Calculated properties

Q: What does r²SCAN give for β-manganese(II) selenide?
A: The formation energy is -0.9 eV per atom.
Measurements on MnSe (α, Fm-3m) find a formation enthalpy of -174.2 kJ/mol (298.15 K, weighted average of high-temperature measurements, vapour pressure and emf).

Task: estimate the r²SCAN result for Nb3MnC (P4/nmm).
Answer: formation energy -0.2 eV per atom

Task: estimate the r²SCAN+D4 result for 1T'''-molybdenum(IV) sulfide.
Answer: formation energy -0.8 eV per atom
Experiment gives MoS2 (molybdenite, P63/mmc) a formation enthalpy of -271.8 kJ/mol, or -0.939 eV/atom (298.15 K).

Task: estimate the r²SCAN result for Zn2GeO3 (P212121).
Answer: formation energy -1.5 eV per atom